Simulation summary

compound	system	theory	remark	result
F on O's site in amorphous InGaZnO4	at an O site originally bonded to Ga at 1.86 Å, Ga at 1.90 Å, Zn at 2.06 Å, In at 2.29 Å	DD-PBE0	a learned potential made the glass; not checked against measurements; one site in one model; the ion has left its site, so it's more like an interstitial near a neutral vacancy	(-/+) thermodynamic transition level below the conduction band edge -0.25 eV
decomposition of surface-bound Si2H6 to surface-bound SiH3SiH2 and H on Rh(111) with 6.0 coadsorbed Cl atoms per nm²	1.01 nm² cell	rev-vdW-DF2	the saddle has no imaginary mode on a rigid slab; the saddle is mainly another motion than the bond's breaking	breaking Si-H bond distance at the TS 1.50 Å; net Bader charge of the adsorbate at the transition state 0.02 e; ZPE correction to Ea,fwd 0.00 eV
gas-phase reaction B(NEtMe)3 + HF → BF(NEtMe)2 + HNEtMe	-	ωB97M(2)//PBE0-D3(BJ)	not checked against measurements	ΔH_rxn at 298 K -62.3 kJ mol⁻¹
monoclinic (P21/c) HfO2 with Se on 6.25% of the anion sites	stress-free, Hf32O60Se4 cell	LDA	not checked against measurements	min(apc, bpc, cpc) 5.188 Å; pseudocubic lattice parameter bpc, with apc ≤ bpc ≤ cpc 5.198 Å; max(apc, bpc, cpc) 5.228 Å